Compound; Space group; Theory; Calculated energy gap [eV]
Au2Ba3F4; Cmmm; HSE06; 0.00